Relaxed structures from a DFT study of these cases:
- Pt on Si's site with added H near the interface of HfO2/SiO2 on Si0.75Ge0.25(001) strained to Si
- Pt on Si's site near the interface of HfO2/SiO2 on Si0.75Ge0.25(001) strained to Si

They can include metastable forms and reference structures, such as a clean host or a free molecule. Learned potentials proposed many of the starting structures, and made any amorphous part.

A periodic cell (Ge22H4Hf33O130PtSi99, charge -1, net moment 1 μB), relaxed in r2SCAN:
289
Lattice="10.8885 0 0 0 10.8885 0 1.0626 -0.3853 38.1647" pbc="T T T"
O 2.848 2.779 0.055
O 8.318 8.145 0.105
Si 4.053 3.878 0.219
Si 9.48 9.284 0.199
Si 1.603 1.762 0.331
Si 2.005 7.074 0.298
Si 4.076 9.402 0.279
Si 7.212 6.994 0.404
Si 7.508 1.816 0.489
Si 9.15 3.585 0.485
Ge 2.838 0.072 1.543
Si 0.25 8.156 1.497
Si 8.52 0.065 1.633
Si 5.682 2.794 1.599
Si 3.077 5.52 1.636
Ge 5.597 8.197 1.63
Ge 8.312 5.405 1.733
Ge 0.077 2.771 1.764
Si 4.304 1.401 2.935
Ge 1.568 4.227 2.999
Si 9.816 6.809 2.961
Si 1.526 9.538 2.969
Ge 7.027 9.631 2.971
Si 6.92 4.105 3.13
Si 4.343 6.819 3.108
Si 9.773 1.307 3.171
Ge 8.413 8.179 4.35
Si 5.627 0.072 4.368
Si 8.353 2.729 4.424
Ge 2.941 2.753 4.362
Si 0.213 5.528 4.432
Si 2.919 8.214 4.366
Si 0.263 -0.03 4.469
Si 5.657 5.485 4.512
Si 4.29 9.58 5.747
Si 1.591 1.383 5.803
Si 6.993 1.385 5.763
Si 4.267 4.122 5.793
Si 9.744 4.114 5.769
Si 7.05 6.846 5.815
Si 1.575 6.871 5.76
Si 9.751 9.536 5.783
Si 5.666 8.234 7.132
Ge 8.378 0.023 7.158
Si 2.966 0.053 7.16
Ge 5.624 2.734 7.152
Si 0.211 2.752 7.155
Ge 2.911 5.501 7.172
Si 8.426 5.494 7.161
Ge 11.08 8.165 7.184
Ge 7.021 4.148 8.53
Si 4.322 6.886 8.512
Si 4.292 1.376 8.575
Si 9.757 1.397 8.553
Si 1.543 4.113 8.552
Si 9.734 6.812 8.611
Si 7.019 9.541 8.559
Ge 1.572 9.588 8.562
Si 5.688 0.031 9.922
Si 2.981 2.82 9.895
Si 5.648 5.544 9.88
Si 11.074 0.043 9.955
Ge 8.33 2.703 9.97
Si 11.094 5.444 9.966
Ge 2.969 8.192 9.979
Si 8.372 8.202 9.958
Si 1.63 1.413 11.186
Si 4.471 4.096 11.254
Si 9.691 4.112 11.305
Si 1.586 6.784 11.343
Si 7.004 6.831 11.297
Si 4.383 9.582 11.313
Si 6.874 1.427 11.398
Si 9.691 9.583 11.368
Ge 3.055 0.151 12.604
Ge 11.065 2.655 12.556
Si 3.058 5.449 12.683
Ge 8.306 5.449 12.73
Si 11.108 8.19 12.714
Si 8.26 0.036 12.822
Pt 5.551 2.717 12.807
Ge 5.682 8.179 12.756
Ge 1.614 4.03 13.894
Si 1.672 9.601 13.887
Si 9.755 1.321 14.076
Si 9.755 6.83 14.076
Si 6.932 4.05 14.156
Si 4.244 6.86 14.18
Si 4.425 1.281 14.266
Ge 7.014 9.511 14.374
Si 10.953 5.194 15.222
Si 0.538 0.166 15.309
Si 2.665 2.44 15.272
Si 8.703 2.995 15.322
Si 3.232 8.685 15.373
Si 5.871 5.736 15.455
Si 5.024 10.293 15.531
Si 8.262 7.822 15.624
O 1.521 1.383 15.801
O 9.844 4.098 15.814
O 7.064 6.756 15.927
H 0.81 5.812 16.342
O 3.051 3.299 16.607
O 8.177 2.215 16.674
O 11.171 10.212 16.711
O 2.421 8.557 16.841
O 5.131 5.387 16.881
H 5.305 10.586 16.97
O 8.899 8.077 17.136
Si 1.255 9.33 17.678
Si 2.588 3.378 18.141
O 6.459 3.523 18.125
Si 7.858 2.709 18.169
O 10.026 5.906 18.182
O 1.062 3.965 18.272
Si 5.305 4.644 18.285
Si 9.77 7.495 18.372
O 11.193 8.259 18.442
O 9.216 3.464 18.694
O 2.686 1.905 18.784
O 3.817 4.225 18.819
Si 10.495 4.485 18.816
O 1.971 10.249 18.817
O 7.482 1.467 19.118
O 5.934 5.58 19.462
Si 2.058 0.731 19.67
O 8.977 7.718 19.811
O 11.437 1.237 20.042
O 6.659 10.054 20.149
Si 7.527 0.53 20.411
O 10.719 4.736 20.396
O 9.113 0.221 20.641
O 2.905 0.538 21.037
Si 6.372 5.172 20.964
Si 10.386 1.006 21.216
O 7.816 4.519 21.257
Si 9.181 7.97 21.397
Hf 5.99 8.774 21.461
O 5.273 4.136 21.599
O 6.365 6.638 21.687
O 7.053 1.206 21.797
O 3.238 5.737 21.829
O 10.345 8.934 21.773
Hf 9.705 4.443 21.983
O 10.029 2.393 22.062
O 4.14 8.21 22.064
O 7.837 8.547 22.227
O 2.835 3.121 22.325
Si 3.876 4.342 22.348
O 9.313 6.561 22.259
O 1.539 7.678 22.318
O 11.055 0.263 22.5
Si 3.001 7.163 22.537
O 5.389 10.25 22.732
Hf 3.129 1.01 22.934
O 11.278 4.792 23.312
Hf 0.684 9.216 23.291
Hf 7.567 6.609 23.496
O 2.578 9.934 23.458
Hf 6.567 0.83 23.68
O 4.886 1.931 23.735
O 1.584 1.795 23.902
O 3.829 4.572 24.01
O 6.455 4.979 23.986
Hf 10.427 1.522 24.112
O 8.846 4.843 24.124
O 8.399 1.96 24.163
O 3.332 7.179 24.213
O 5.867 7.587 24.217
Hf 1.834 3.808 24.332
Hf 4.433 9.168 24.282
O 11.45 7.811 24.827
Hf 10.417 6.015 24.89
O 10.622 10.584 24.895
O 8.715 7.434 24.951
O 6.213 10.127 25.046
Hf 5.025 5.896 25.147
O 3.708 0.314 25.223
Hf 7.493 3.583 25.173
O 10.988 3.05 25.42
O 1.366 5.46 25.629
O 6.568 1.65 25.698
Hf 4.528 2.176 25.868
O 2.706 2.992 26.062
O 5.576 3.987 26.1
Hf 2.145 7.297 26.17
O 3.705 8.75 26.189
O 6.688 6.251 26.488
O 3.747 6 26.671
O 8.592 9.751 26.682
O 9.779 5.978 26.768
Hf 6.809 -0.26 26.908
Hf 8.287 7.566 26.941
Hf 10.512 10.4 26.948
O 1.446 0.755 27.01
O 1.271 9.101 27.029
O 7.986 3.737 27.066
Hf 3.012 10.454 27.061
O 9.915 1.432 27.195
Hf 0.931 2.695 27.315
O 4.681 0.877 27.511
O 6.479 8.803 27.712
Hf 6.5 4.896 28.053
O 1.935 6.886 28.232
O 9.964 7.929 28.177
O 7.255 1.117 28.346
O 10.381 3.895 28.358
Hf 8.868 2.477 28.535
O 2.23 3.775 28.478
O 4.893 3.659 28.627
Hf 3.371 5.454 28.655
O 8.014 6.153 28.709
Hf 9.947 5.837 28.907
O 5.215 6.375 29.008
O 2.763 9.702 29.026
O 10.61 10.316 29.033
Hf 0.824 8.494 29.136
Hf 5.587 1.863 29.36
O 0.915 1.85 29.505
Hf 5.754 8.315 29.544
O 7.291 3.451 29.561
O 5.401 10.473 29.821
O 3.717 1.491 30.051
O 11.059 6.919 30.27
O 9.269 1.863 30.429
Hf 2.347 2.954 30.358
O 2.891 5.096 30.54
O 7.373 8.193 30.519
Hf 10.89 0.473 30.742
Hf 3.596 10.348 30.679
O 9.529 4.65 30.888
O 4.392 8.455 31.043
O 0.91 9.344 31.044
O 5.84 2.489 31.391
Hf 7.919 3.228 31.551
O 1.937 0.839 31.757
O 1.043 3.668 31.809
Si 10.565 4.486 32.109
Si 7.701 8.388 32.089
O 3.491 3.363 32.226
O 7.062 4.915 32.219
Hf 11.155 7.852 32.3
O 9.87 0.078 32.432
O 2.382 7.194 32.414
O 9.161 7.824 32.351
O 7.453 9.935 32.464
Hf 2.501 5.166 32.62
Si 4.823 2.584 32.669
O 7.793 1.687 32.777
O 11.223 5.795 32.776
O 6.488 7.575 32.902
O 3.2 9.821 32.854
O 4.253 1.098 33.031
Si 8.396 0.23 33.078
Si 2.738 0.459 33.146
O 4.713 5.927 33.092
Hf 4.043 7.934 33.116
O 9.738 3.571 33.204
Si 6.364 5.921 33.24
O 5.435 3.306 33.995
O 11.185 8.713 34.082
O 1.914 0.767 34.462
O 2.43 5.18 34.578
O 7.176 5.825 34.649
O 8.247 0.05 34.699
Si 9.965 3.422 34.87
O 3.403 7.592 34.967
O 11.495 2.872 35.193
O 8.77 2.494 35.398
O 9.627 4.904 35.402
O 9.248 7.46 35.379
O 3.476 2.535 35.46
Si 5.104 2.79 35.528
Si 10.745 8.131 35.517
Si 1.945 1.953 35.583
Si 8.479 6.051 35.611
Si 2.427 6.432 35.602
Si 7.791 1.226 35.712
O 6.179 1.552 35.657
O 11.805 6.961 35.864
O 5.441 3.793 36.766
O 10.812 9.208 36.758
O 1.855 1.269 37.043
O 2.837 5.866 37.068
O 7.868 5.979 37.11
O 8.122 0.767 37.211
H 5.788 9.587 37.233
H 10.702 3.629 37.325
O 4.026 7.917 37.958

A periodic cell (Ge22H4Hf33O130PtSi99, charge -1, net moment 1 μB), relaxed in r2SCAN:
289
Lattice="10.8885 0 0 0 10.8885 0 1.0626 -0.3853 38.1647" pbc="T T T"
O 2.828 2.761 0.053
O 8.3 8.128 0.104
Si 4.033 3.858 0.221
Si 9.462 9.267 0.2
Si 1.583 1.744 0.326
Si 1.985 7.055 0.296
Si 4.056 9.383 0.277
Si 7.193 6.977 0.401
Si 7.488 1.797 0.486
Si 9.127 3.566 0.483
Ge 2.814 0.051 1.538
Si 0.229 8.133 1.495
Si 8.497 0.045 1.631
Si 5.659 2.768 1.598
Si 3.055 5.499 1.635
Ge 5.575 8.177 1.626
Ge 8.288 5.385 1.732
Ge 0.055 2.75 1.76
Si 4.279 1.374 2.934
Ge 1.544 4.206 2.996
Si 9.794 6.787 2.959
Si 1.503 9.516 2.965
Ge 7.005 9.61 2.968
Si 6.895 4.081 3.126
Si 4.321 6.798 3.104
Si 9.749 1.287 3.168
Ge 8.388 8.156 4.346
Si 5.598 0.042 4.368
Ge 2.915 2.729 4.358
Si 8.325 2.705 4.419
Si 0.187 5.504 4.431
Si 2.894 8.191 4.361
Si 5.631 5.459 4.507
Si 0.237 10.835 4.463
Si 4.266 9.545 5.75
Si 1.562 1.359 5.796
Si 6.963 1.36 5.757
Si 4.239 4.098 5.788
Si 9.712 4.091 5.765
Si 1.55 6.849 5.756
Si 7.025 6.818 5.808
Si 9.726 9.513 5.778
Si 2.939 0.028 7.149
Ge 8.342 -0.007 7.149
Ge 5.598 2.713 7.145
Si 11.063 2.724 7.147
Si 5.636 8.185 7.136
Ge 2.881 5.473 7.168
Si 8.4 5.473 7.16
Ge 11.054 8.143 7.179
Si 9.715 1.37 8.542
Si 1.5 4.091 8.539
Ge 6.993 4.128 8.527
Si 4.297 6.832 8.529
Si 6.99 9.499 8.547
Si 4.263 1.351 8.561
Si 9.709 6.793 8.61
Ge 1.55 9.565 8.554
Si 5.661 -0.006 9.892
Si 11.029 0.012 9.934
Si 2.928 2.787 9.868
Si 5.614 5.475 9.918
Ge 8.3 2.686 9.967
Si 11.062 5.423 9.967
Ge 2.943 8.163 9.969
Si 8.338 8.17 9.962
Si 1.573 1.39 11.152
Si 4.395 4.002 11.274
Si 9.656 4.098 11.311
Si 1.563 6.767 11.34
Si 6.974 6.796 11.308
Si 4.355 9.559 11.292
Si 6.816 1.395 11.367
Si 9.66 9.564 11.365
Ge 11.058 2.662 12.547
Ge 2.998 0.131 12.551
Si 3.058 5.458 12.684
Ge 5.684 8.191 12.747
Si 11.079 8.169 12.715
Si 8.259 0.064 12.806
Pt 5.725 2.837 12.814
Ge 8.287 5.433 12.757
Ge 1.59 4.067 13.878
Si 1.649 9.591 13.862
Si 4.403 1.362 14.063
Si 9.755 1.353 14.08
Si 9.727 6.831 14.103
Si 4.262 6.88 14.181
Si 6.987 4.109 14.329
Ge 7.026 9.553 14.346
Si 2.691 2.487 15.213
Si 10.975 5.227 15.248
Si 0.558 0.181 15.284
Si 3.253 8.742 15.337
Si 8.772 3.025 15.394
Si 5.025 10.409 15.413
Si 5.888 5.816 15.515
Si 8.26 7.885 15.644
O 1.607 1.363 15.724
O 9.947 4.087 15.9
O 7.011 6.904 16.006
H 0.877 5.872 16.323
O 3.079 3.301 16.578
O 8.261 2.197 16.725
O 11.21 10.261 16.711
H 5.282 -0.118 16.841
O 2.472 8.625 16.822
O 5.111 5.462 16.917
O 8.943 8.129 17.136
Si 1.294 9.367 17.669
Si 2.612 3.382 18.115
O 6.499 3.573 18.058
Si 7.885 2.742 18.189
O 10.06 5.935 18.171
O 1.091 3.984 18.26
Si 5.324 4.663 18.285
Si 9.811 7.526 18.364
O 11.24 8.279 18.421
O 9.234 3.503 18.727
O 2.698 1.907 18.754
O 3.844 4.208 18.81
Si 10.527 4.514 18.811
O 1.995 10.262 18.833
O 7.458 1.537 19.163
O 5.952 5.576 19.476
Si 2.08 0.752 19.671
O 9.017 7.742 19.804
O 0.574 1.264 20.044
O 6.673 10.084 20.153
Si 7.54 0.559 20.424
O 10.755 4.771 20.392
O 9.132 0.255 20.621
O 2.932 0.571 21.036
Si 6.385 5.181 20.979
Si 10.405 1.03 21.212
O 7.832 4.537 21.273
Si 9.2 7.988 21.393
Hf 6.003 8.795 21.459
O 5.287 4.144 21.613
O 6.373 6.654 21.69
O 7.08 1.215 21.822
O 3.255 5.754 21.828
O 10.356 8.959 21.778
Hf 9.732 4.467 21.974
O 10.045 2.416 22.061
O 4.154 8.228 22.063
O 7.851 8.561 22.217
O 2.844 3.139 22.331
O 9.332 6.581 22.256
O 1.552 7.696 22.315
Si 3.886 4.358 22.354
O 11.068 0.284 22.495
Si 3.014 7.18 22.535
O 5.405 10.263 22.737
Hf 3.142 1.028 22.939
O 11.293 4.811 23.313
Hf 0.698 9.233 23.291
Hf 7.58 6.622 23.491
O 2.592 9.952 23.455
Hf 6.578 0.841 23.697
O 4.898 1.945 23.744
O 1.595 1.809 23.906
O 3.838 4.591 24.014
O 6.468 4.995 23.988
Hf 10.437 1.538 24.109
O 8.86 4.858 24.121
O 8.411 1.974 24.172
O 3.343 7.196 24.212
O 5.88 7.6 24.218
Hf 1.845 3.822 24.337
Hf 4.444 9.18 24.282
O 11.462 7.824 24.825
Hf 10.426 6.029 24.891
O 10.632 10.598 24.891
O 8.724 7.446 24.951
Hf 5.038 5.912 25.148
O 6.22 10.135 25.055
O 3.717 0.328 25.228
Hf 7.507 3.598 25.172
O 10.996 3.064 25.42
O 1.375 5.473 25.633
O 6.579 1.661 25.708
Hf 4.539 2.188 25.878
O 2.716 3.004 26.065
O 5.588 4 26.098
Hf 2.155 7.309 26.17
O 3.713 8.763 26.19
O 6.696 6.261 26.49
O 3.756 6.012 26.67
O 8.601 9.76 26.684
O 9.785 5.986 26.768
Hf 6.817 -0.254 26.916
Hf 8.293 7.575 26.942
Hf 10.52 10.411 26.944
O 1.453 0.765 27.007
O 1.277 9.11 27.029
O 7.994 3.747 27.068
Hf 3.019 10.464 27.062
O 9.921 1.442 27.194
Hf 0.935 2.704 27.314
O 4.69 0.882 27.515
O 6.487 8.808 27.716
Hf 6.505 4.902 28.051
O 1.943 6.895 28.232
O 9.968 7.933 28.181
O 7.263 1.121 28.352
O 10.386 3.902 28.359
Hf 8.873 2.485 28.536
O 2.233 3.781 28.478
O 4.897 3.66 28.617
Hf 3.374 5.459 28.652
O 8.018 6.158 28.709
Hf 9.95 5.842 28.908
O 5.218 6.377 29.008
O 2.766 9.71 29.028
O 10.614 10.323 29.029
Hf 0.827 8.499 29.136
Hf 5.591 1.869 29.36
O 0.916 1.854 29.502
Hf 5.755 8.316 29.544
O 7.292 3.455 29.561
O 5.405 10.475 29.821
O 3.72 1.496 30.05
O 11.064 6.921 30.27
O 9.273 1.87 30.431
Hf 2.348 2.957 30.355
O 2.897 5.099 30.538
O 7.371 8.188 30.519
Hf 10.891 0.476 30.74
Hf 3.602 10.352 30.679
O 9.527 4.655 30.887
O 4.393 8.458 31.044
O 0.904 9.347 31.044
O 5.838 2.494 31.392
Hf 7.919 3.23 31.551
O 1.936 0.841 31.752
O 1.041 3.673 31.804
Si 10.562 4.488 32.108
Si 7.698 8.386 32.089
O 3.486 3.363 32.225
O 7.058 4.917 32.217
Hf 11.151 7.854 32.299
O 9.867 0.078 32.428
O 2.378 7.197 32.412
O 9.158 7.823 32.352
O 7.45 9.934 32.457
Hf 2.498 5.168 32.615
Si 4.819 2.586 32.667
O 7.789 1.686 32.773
O 11.22 5.797 32.776
O 6.485 7.575 32.904
O 3.197 9.821 32.853
O 4.25 1.098 33.027
Si 8.393 0.228 33.072
Si 2.735 0.46 33.143
O 4.708 5.927 33.087
Hf 4.038 7.935 33.117
O 9.734 3.57 33.2
Si 6.358 5.921 33.237
O 5.427 3.305 33.997
O 11.176 8.712 34.083
O 1.905 0.764 34.455
O 2.425 5.174 34.572
O 7.167 5.82 34.648
O 8.243 0.045 34.692
Si 9.957 3.417 34.867
O 3.397 7.586 34.967
O 11.487 2.868 35.191
O 8.762 2.487 35.394
O 9.618 4.898 35.401
O 9.239 7.452 35.378
O 3.467 2.527 35.459
Si 5.094 2.782 35.527
Si 10.736 8.123 35.516
O 6.17 1.545 35.65
Si 1.935 1.947 35.579
Si 8.469 6.044 35.609
Si 2.419 6.424 35.598
Si 7.783 1.219 35.706
O 11.798 6.954 35.858
O 5.429 3.778 36.771
O 10.799 9.195 36.761
O 1.839 1.257 37.036
O 2.823 5.85 37.063
O 7.854 5.966 37.106
O 8.11 0.754 37.203
H 5.769 9.568 37.23
H 10.678 3.61 37.322
O 4.005 7.899 37.957

A periodic cell (Ge22H4Hf33O130PtSi99), relaxed in r2SCAN:
289
Lattice="10.8885 0 0 0 10.8885 0 1.0626 -0.3853 38.1647" pbc="T T T"
O 2.859 2.79 0.077
O 8.326 8.157 0.124
Si 4.064 3.889 0.215
Si 9.491 9.293 0.194
Si 1.612 1.772 0.329
Si 2.017 7.084 0.292
Si 4.089 9.414 0.276
Si 7.221 7.002 0.401
Si 7.521 1.828 0.485
Si 9.165 3.598 0.483
Ge 2.851 0.083 1.542
Si 0.263 8.168 1.494
Si 8.535 0.078 1.63
Si 5.697 2.808 1.601
Si 3.091 5.533 1.633
Ge 5.607 8.207 1.628
Ge 8.325 5.415 1.733
Ge 0.088 2.782 1.764
Si 4.319 1.411 2.931
Ge 1.58 4.24 2.993
Si 9.83 6.819 2.956
Si 1.539 9.55 2.966
Ge 7.04 9.643 2.964
Si 6.935 4.12 3.133
Si 4.355 6.833 3.106
Si 9.786 1.319 3.17
Ge 8.426 8.192 4.343
Si 5.641 0.082 4.365
Si 8.368 2.741 4.423
Ge 2.955 2.767 4.355
Si 0.226 5.54 4.427
Si 2.932 8.229 4.364
Si 0.279 -0.017 4.466
Si 5.671 5.504 4.513
Si 4.306 9.593 5.746
Si 1.609 1.397 5.797
Si 7.009 1.395 5.758
Si 4.281 4.136 5.786
Si 9.76 4.126 5.767
Si 1.588 6.883 5.753
Si 7.065 6.867 5.817
Si 9.767 9.545 5.775
Ge 5.637 2.744 7.142
Si 5.683 8.257 7.141
Ge 8.397 0.033 7.151
Si 2.981 0.066 7.158
Si 0.234 2.766 7.152
Ge 2.927 5.517 7.164
Si 8.44 5.506 7.157
Ge 0.204 8.174 7.179
Si 9.785 1.399 8.539
Si 1.562 4.135 8.548
Ge 7.032 4.154 8.519
Si 4.335 6.9 8.508
Si 4.307 1.392 8.571
Si 9.745 6.824 8.604
Ge 1.588 9.597 8.553
Si 7.041 9.569 8.568
Si 5.703 0.066 9.936
Ge 8.367 2.718 9.946
Si 2.986 2.824 9.891
Si 5.663 5.553 9.872
Si 11.092 0.046 9.953
Si 11.11 5.464 9.961
Ge 2.988 8.21 9.975
Si 8.384 8.209 9.956
Si 1.641 1.421 11.186
Si 4.461 4.131 11.252
Si 9.717 4.117 11.292
Si 1.601 6.805 11.333
Si 7.011 6.837 11.291
Si 4.409 9.594 11.312
Si 6.954 1.45 11.404
Si 9.709 9.582 11.36
Ge 3.1 0.185 12.598
Ge 11.069 2.65 12.554
Ge 8.298 5.424 12.704
Si 3.038 5.458 12.695
Si 11.133 8.206 12.711
Si 8.278 0.007 12.833
Pt 5.482 2.656 12.795
Ge 5.685 8.176 12.757
Ge 1.604 4.023 13.902
Si 1.706 9.632 13.9
Si 9.769 1.296 14.066
Si 6.888 3.974 14.111
Si 9.757 6.818 14.054
Si 4.228 6.874 14.177
Si 4.434 1.293 14.383
Ge 7.014 9.481 14.385
Si 10.918 5.173 15.214
Si 0.538 0.167 15.324
Si 2.636 2.456 15.314
Si 8.676 2.932 15.309
Si 5.817 5.693 15.435
Si 3.235 8.691 15.4
Si 8.255 7.764 15.613
Si 5.053 10.271 15.583
O 1.495 1.396 15.829
O 9.762 4.099 15.751
O 7.105 6.622 15.828
H 0.751 5.777 16.353
O 3.025 3.329 16.626
O 8.158 2.178 16.666
O 11.153 10.19 16.697
O 2.403 8.551 16.843
O 5.112 5.384 16.877
H 5.346 10.546 17.02
O 8.857 8.02 17.127
Si 1.232 9.319 17.689
O 6.453 3.522 18.068
Si 7.842 2.693 18.167
Si 2.574 3.378 18.172
O 10.007 5.883 18.179
O 1.048 3.961 18.284
Si 5.302 4.636 18.289
Si 9.741 7.468 18.379
O 11.161 8.241 18.42
O 9.208 3.442 18.666
O 2.676 1.893 18.779
O 3.817 4.218 18.83
Si 10.477 4.471 18.837
O 1.944 10.248 18.811
O 7.44 1.468 19.118
O 5.947 5.566 19.452
Si 2.044 0.726 19.684
O 8.953 7.708 19.806
O 11.428 1.238 20.046
O 6.643 10.048 20.145
Si 7.51 0.523 20.413
O 10.696 4.725 20.406
O 9.103 0.227 20.611
O 2.897 0.525 21.038
Si 6.372 5.171 20.968
Si 10.368 1.003 21.218
O 7.811 4.505 21.245
Si 9.169 7.967 21.397
Hf 5.979 8.777 21.477
O 5.266 4.138 21.592
O 6.368 6.64 21.678
O 10.347 8.925 21.745
O 7.049 1.195 21.801
O 3.229 5.731 21.826
Hf 9.688 4.435 22.008
O 4.129 8.204 22.045
O 10.014 2.39 22.06
O 7.835 8.555 22.23
O 2.836 3.112 22.319
Si 3.87 4.339 22.348
O 9.297 6.558 22.253
O 1.53 7.671 22.313
O 11.024 0.253 22.499
Si 2.994 7.159 22.532
O 5.368 10.257 22.736
Hf 3.129 1.004 22.943
O 11.272 4.79 23.312
Hf 0.672 9.207 23.285
Hf 7.561 6.617 23.505
O 2.564 9.928 23.454
Hf 6.56 0.827 23.691
O 4.883 1.934 23.74
O 1.574 1.788 23.891
O 3.821 4.571 24.008
O 6.45 4.984 23.98
Hf 10.418 1.513 24.12
O 8.84 4.842 24.121
O 8.392 1.961 24.163
O 3.327 7.18 24.208
O 5.858 7.593 24.206
Hf 1.827 3.803 24.333
Hf 4.418 9.171 24.289
O 11.445 7.805 24.823
Hf 10.413 6.01 24.897
O 10.617 10.577 24.896
O 8.714 7.434 24.953
O 6.204 10.125 25.049
Hf 5.018 5.897 25.144
O 3.7 0.311 25.215
Hf 7.483 3.583 25.174
O 10.984 3.046 25.419
O 1.363 5.455 25.629
O 6.563 1.649 25.702
Hf 4.523 2.175 25.874
O 2.699 2.987 26.059
O 5.568 3.986 26.092
Hf 2.139 7.293 26.171
O 3.698 8.748 26.191
O 6.684 6.248 26.481
O 3.742 6 26.669
O 8.585 9.75 26.683
O 9.774 5.974 26.772
Hf 6.801 -0.265 26.914
Hf 8.281 7.567 26.945
O 1.439 0.753 27.009
O 1.264 9.098 27.027
Hf 10.504 10.397 26.951
O 7.979 3.735 27.064
Hf 3.003 10.451 27.062
O 9.909 1.43 27.193
Hf 0.924 2.693 27.317
O 4.674 0.87 27.509
O 6.477 8.795 27.713
Hf 6.495 4.896 28.052
O 1.928 6.882 28.231
O 9.958 7.927 28.178
O 7.25 1.113 28.347
O 10.375 3.892 28.36
Hf 8.861 2.474 28.535
O 2.227 3.771 28.479
O 4.89 3.652 28.62
Hf 3.365 5.452 28.654
O 8.008 6.153 28.709
Hf 9.941 5.835 28.91
O 5.21 6.371 29.007
O 2.757 9.699 29.023
O 10.605 10.314 29.035
Hf 0.82 8.492 29.135
Hf 5.584 1.861 29.361
O 0.913 1.848 29.507
Hf 5.754 8.31 29.547
O 7.287 3.451 29.561
O 5.395 10.465 29.816
O 3.716 1.487 30.055
O 11.054 6.919 30.272
O 9.264 1.861 30.43
Hf 2.345 2.951 30.359
O 2.89 5.095 30.541
O 7.373 8.194 30.524
Hf 10.887 0.472 30.743
Hf 3.591 10.343 30.676
O 9.527 4.648 30.892
O 4.389 8.451 31.044
O 0.912 9.344 31.043
O 5.841 2.485 31.393
Hf 7.917 3.226 31.55
O 1.936 0.839 31.761
O 1.044 3.669 31.812
Si 10.566 4.486 32.111
Si 7.701 8.391 32.094
O 3.492 3.363 32.228
O 7.064 4.913 32.226
Hf 11.155 7.851 32.297
O 9.87 0.078 32.437
O 2.383 7.194 32.417
O 9.162 7.829 32.36
O 7.452 9.937 32.472
Hf 2.502 5.166 32.619
Si 4.823 2.584 32.669
O 7.795 1.691 32.788
O 11.224 5.796 32.778
O 6.488 7.575 32.907
O 3.202 9.821 32.856
O 4.254 1.101 33.043
Si 8.397 0.232 33.081
Si 2.74 0.46 33.148
O 4.715 5.926 33.098
Hf 4.045 7.935 33.114
O 9.743 3.572 33.211
Si 6.365 5.922 33.242
O 5.438 3.307 33.997
O 11.194 8.711 34.084
O 1.92 0.77 34.468
O 2.428 5.181 34.582
O 8.253 0.052 34.706
O 7.18 5.828 34.655
Si 9.97 3.425 34.872
O 3.407 7.596 34.971
O 11.499 2.876 35.207
O 8.779 2.498 35.413
O 9.632 4.906 35.412
O 9.254 7.463 35.391
O 3.482 2.54 35.477
Si 5.109 2.793 35.526
Si 10.753 8.132 35.516
Si 1.951 1.957 35.583
Si 8.485 6.054 35.61
Si 2.431 6.435 35.599
Si 7.797 1.231 35.713
O 6.185 1.558 35.669
O 11.812 6.966 35.882
O 5.448 3.798 36.769
O 10.818 9.214 36.758
O 1.862 1.275 37.05
O 2.849 5.872 37.07
O 7.876 5.985 37.115
O 8.125 0.773 37.218
H 5.804 9.602 37.233
H 10.728 3.654 37.333
O 4.038 7.931 37.963
